First-principles data

K2TaNbO6 [Fm-3m] was studied in DFT-PBE, where its alloy formation enthalpy from the Pm-3m parent compounds KNbO3 and KTaO3 equals 0.786 meV per atom.